First-principles data

r²SCAN shifted to the HSE06 gap predicts that Mo$_4$YNa$_5$O$_{16}$ (I4$_1$/a) has an onset of direct absorption at 1 per μm of 5.47 eV, a calculated onset above band gap of 0.10 eV, an onset of direct absorption at 10 per μm of 5.58 eV, a direct absorption at 589 nm of 0.00 per μm and an efficiency of an ideal solar cell 0.5 μm thick by direct absorption of 0.0 %.
r²SCAN+rVV10 shifted to the HSE06 gap predicts that Cd(NH3)2S (C2/c) has an onset of direct absorption at 1 per μm of 3.64 eV, a calculated onset above band gap of 0.74 eV, an onset of direct absorption at 10 per μm of 4.25 eV, a direct absorption at 589 nm of 0.00 per μm and an efficiency of an ideal solar cell 0.5 μm thick by direct absorption of 0.6 %.
r²SCAN shifted to the HSE06 gap gives AlGaHgS$_4$ (I-4) an onset of direct absorption at 1 per μm of 3.06 eV, a calculated onset above band gap of 0.06 eV, an onset of direct absorption at 10 per μm of 3.80 eV, a direct absorption at 589 nm of 0.00 per μm and an efficiency of an ideal solar cell 0.5 μm thick by direct absorption of 3.9 %.
r²SCAN shifted to the HSE06 gap gives Li4RaB2N4 (C2/c) an onset of direct absorption at 1 per μm of 4.77 eV, a calculated onset above band gap of 1.04 eV, an onset of direct absorption at 10 per μm of 5.22 eV, a direct absorption at 589 nm of 0.00 per μm and an efficiency of an ideal solar cell 0.5 μm thick by direct absorption of 0.0 %.
r²SCAN+rVV10 shifted to the HSE06 gap gives HgPb$_2$O$_2$IBr (Cm) an onset of direct absorption at 1 per μm of 3.36 eV, a calculated onset above band gap of 0.53 eV, an onset of direct absorption at 10 per μm of 3.75 eV, a direct absorption at 589 nm of 0.00 per μm and an efficiency of an ideal solar cell 0.5 μm thick by direct absorption of 1.7 %.
r²SCAN+rVV10 shifted to the HSE06 gap predicts that C$_{10}$H$_{24}$Mn$_2$O$_{14}$ (P-1) has an onset of direct absorption at 1 per μm of 5.24 eV, a calculated onset above band gap of 0.03 eV, an onset of direct absorption at 10 per μm of 5.86 eV, a direct absorption at 589 nm of 0.00 per μm and an efficiency of an ideal solar cell 0.5 μm thick by direct absorption of 0.0 %.
r²SCAN+rVV10 shifted to the HSE06 gap gives C$_{19}$H$_{16}$N$_2$OS (P1) an onset of direct absorption at 1 per μm of 3.34 eV, a calculated onset above band gap of 0.52 eV, an onset of direct absorption at 10 per μm of 3.42 eV, a direct absorption at 589 nm of 0.00 per μm and an efficiency of an ideal solar cell 0.5 μm thick by direct absorption of 3.2 %.
r²SCAN shifted to the HSE06 gap gives MnLi$_2$SiSe$_4$ (Pmn2$_1$) an onset of direct absorption at 1 per μm of 3.38 eV, a calculated onset above band gap of 0.07 eV, an onset of direct absorption at 10 per μm of 4.06 eV, a direct absorption at 589 nm of 0.00 per μm and an efficiency of an ideal solar cell 0.5 μm thick by direct absorption of 1.8 %.